First-principles data

Formula & Space group & Method & Remark & Result \\
\hline
rhombohedral Pt3S2 & R32 & DFT-PBEsol & - & electronic DOS in a window of about ±0.2 eV centered on the Fermi energy 0.339 states/eV per atom; elastic stiffness constant C11 233.0 GPa; elastic stiffness constant C12 155.9 GPa; elastic stiffness constant C13 106.8 GPa; elastic stiffness constant C33 287.0 GPa; elastic stiffness constant C44 -6.12 GPa \\
trigonal Ca2GdO3 & P-3m1 & SCAN+rVV10 & not the ground state & electronic DOS in a window of about ±0.2 eV centered on the Fermi energy 0.211 states/eV per atom; spin polarization near E_F -6.36 %; highest spin moment of any atom 6.955 μ_B \\
CrB-type vanadium monoboride & - & WC & - & electronic DOS in a window of about ±0.2 eV centered on the Fermi energy 0.306 states/eV per atom; average electron speed at the Fermi level 3.996 10⁵ m/s \\
NaCl-type scandium monoselenide & - & DFT-HSE06 & - & electronic DOS in a window of about ±0.2 eV centered on the Fermi energy 0.501 states/eV per atom; average electron speed at the Fermi level 8.070 10⁵ m/s \\